DFT results

Cs1 Ga2 H8 Na1 (#148) by r2SCAN → B_0 11 GPa
Bi1 Hf2 (#12), spin-unpolarized by r²SCAN+rVV10 → crystal density 13.71 g cm⁻³, E_coh per atom 5.48 eV atom⁻¹, D(E_F) 0.637 per eV per atom